Simulation summary

At the DFT-PBEsol level, orthorhombic WGe3O8 (space group Immm, No. 71) (remark: doubtful: the cell and its end members may not have kept one structure) shows an energy relative to the composition-weighted average of GeO2 and WO2 in their P42/mnm forms of 71.35 meV per atom.